| Compound | Space group | Case | Method | Remark | Result |
|---|---|---|---|---|---|
| MgZnSSe | Pmm2 | - | PBEsol | - | computed direct band gap 1.960 eV |
| magnesium mercury zinc selenide MgHgZn2Se4 | P-4m2 | -4.5% biaxial strain in the (001) plane, other dimensions held | r²SCAN50 | - | computed Eg 4.34 eV |
| RbCrS2 | R3m | +2% biaxial strain in the (10-10) plane | MS-PBEl | - | magnetic moment per atom 0.75 μ_B/atom |
| CdB2GeO6 | R-3 | - | r²SCAN | - | ΔEf -2.17 eV/atom |
| chalcopyrite BeSiP2 | - | - | HSE06 | - | computed direct band gap 1.869 eV |
| Co3PtN | Pm-3m | -2% biaxial strain in the (001) plane | vdW-DF-cx | - | mean density of states in a window of roughly ±0.2 eV centred on EF 1.115 states/eV per atom; spin polarization near the Fermi level -58.60 %; largest on-site spin moment 1.517 μ_B |
| K4SiGeP4 | I222 | - | HSE06 | - | computed Eg 1.86 eV |
| potassium ruthenium bromide K2RuBr6 | Fm-3m | - | PBEsol | - | computed Eg 0.00 eV |
| SnWSSe3 | P3m1 | on the lattice of TiWSSe3 | rVV10 | - | mean density of states in a window of roughly ±0.2 eV centred on EF 0.323 states/eV per atom |
| Ti2Si | I4/mcm | - | r²SCAN | - | mean density of states in a window of roughly ±0.2 eV centred on EF 0.444 states/eV per atom; isotropically averaged Drude plasma energy 3.131 eV; in-plane Drude plasma frequency 2.579 eV; ωp ∥ c 4.014 eV; directionally averaged resistivity–mean free path product 19.80 10⁻¹⁶ Ω m²; bulk resistivity × MFP, basal plane 28.20 10⁻¹⁶ Ω m² |
| Au-Pd compound AuPd | I41/amd | - | WC | doubtful | average electron speed at the Fermi level 3.203 10⁵ m/s |
| La-Zr-Bi-Pb compound La4Zr4BiPb3 | I4mm | - | PET-MAD-S 1.6 (machine-learned potential) | - | aggregate shear-wave velocity VS 1.895 km/s; Debye temperature from elastic constants 203.9 K |